formula, symmetry, system, theory, remark, result, experimental value
tetragonal Ag₂ZnO₄, "I4₁/a, No. 88", -, PBEsol, -, formation enthalpy -0.4 eV per atom, -
orthorhombic CoNiB, "Aem2, No. 39", -, PBEsol, -, a 6.962 angstrom; b-axis lattice constant 4.149 angstrom; c-axis length 6.973 angstrom; ρ_calc 8.471 g/cm^3; average nearest-neighbor distance 2.094 angstrom; d_min(B–first shell) 2.074 angstrom, -
monoclinic Ba₂ZnAsBi, "P2₁/m, No. 11", -1% equibiaxial strain in (010), HSE06, -, a 7.919 angstrom; b-axis lattice constant 4.729 angstrom; c-axis length 10.01 angstrom; ρ_calc 5.770 g/cm^3; average nearest-neighbor distance 2.774 angstrom; d_min(Bi–first shell) 2.798 angstrom, -
Ruddlesden–Popper Sr₃V₂O₇, "I4/mmm, No. 139", uniaxial strain ε = +1.2% along [100], r2SCAN, -, magnetization M 0.2 μ_B/atom, -
orthorhombic Fe₂PdNi₅, "Pbam, No. 55", -1% equibiaxial strain in (001), MACE-MPA-0 (machine-learned potential), -, volume per atom 12 Å^3/atom, -
trigonal Mg₂Y₃Tl, "P3̄m1, No. 164", -, SevenNet-l3i5 (machine-learned potential), -, C44 12.98 GPa; Poisson's ratio (Voigt–Reuss–Hill average) 0.346; longitudinal wave speed cL in a polycrystal 3.572 km s⁻¹; transverse elastic wave velocity in the polycrystal 1.732 km s⁻¹; Debye temperature from elastic constants 192.5 K, -
Sb4Te3, R-3m, -, rev-vdW-DF2, -, density of states N(E) averaged over approximately EF ± 0.2 eV 0.084 states/eV per atom, -
tetragonal HfTi₄N₅, "I4/mmm, No. 139", -, r2SCAN+SOC, doubtful: it includes the strain energy of another functional's geometry, formation enthalpy -1.9 eV per atom, -
cubic TiTcNiAl, "F4̄3m, No. 216", -, PET-OMat-S (machine-learned potential), -, lowest ω_opt(Γ) (< 0 if imaginary) 215.6 cm-1, -
Gd2AgZn, P4/mmm, +1% biaxial strain in the (001) plane, MS-B86bl, -, density of states N(E) averaged over approximately EF ± 0.2 eV 0.734 states/eV per atom; average electron speed at the Fermi level 3.550 10⁵ m/s; spin polarisation in the vicinity of the Fermi level 18.61 %; maximum local spin moment 7.004 μB, -
BaOsFeO6, P312, -, PBEsol, doubtful, magnetization M 0.0 μ_B/atom, -
monoclinic TaPtS₂Se₂, "Pm, No. 6", -, LDA, -, density of states N(E) averaged over approximately EF ± 0.2 eV 0.522 states/eV per atom, -
hexagonal Bi₂CuAgO₄, "P6̄m2, No. 187", -, PBEsol, -, calculated energy gap 0.4 eV, -
cubic Co, "P4₁32, No. 213", -4.5% equibiaxial strain in (110), r2SCAN, -, density of states N(E) averaged over approximately EF ± 0.4 eV 0.879 states/eV per atom; spin polarisation in the vicinity of the Fermi level -71.21 %; maximum local spin moment 1.955 μB; energy relative to the unstrained structure 52.42 meV/atom; average in-plane stress (tensile positive) -17.22 GPa, "unstrained Co (phase not stated): ordered moment = 1.71 μB (for Co, net of 3d and 4s parts, neutron diffraction)"
FrAg2CuTe2, C2/m, -, r2SCAN, doubtful: it relaxed to a cell whose proportions differ from the given one's by over 8%, calculated lowest direct bandgap 1.897 eV, -
tetragonal ZrTa₂Fe₃, "P4/mmm, No. 123", +2.4% equibiaxial strain in (001), PBEsol, -, a 3.115 angstrom; c-axis length 9.080 angstrom; ρ_calc 11.70 g/cm^3; average nearest-neighbor distance 2.642 angstrom; d_min(Fe–first shell) 2.611 angstrom; longest Fe–neighbour distance in the first coordination sphere 3.115 angstrom, -